Computed values

| Compound | Case | Method | Remark | max. height of film O above the film's terminating cation layer [Å] |
|---|---|---|---|---|
| ferroelectric o-phase (Pca21) ZrO2 (001) layer between two grounded W (110) contacts | 8 cation planes thick, bcc W strained to fit the film, abrupt single-domain model, polarization counted from cubic fluorite, with 1/2 O added and 1/2 H added for each outermost cation at its top interface, polarized toward the top interface, at the interface that the polarization points toward | r2SCAN+rVV10 | not checked against measurements | 1.49 |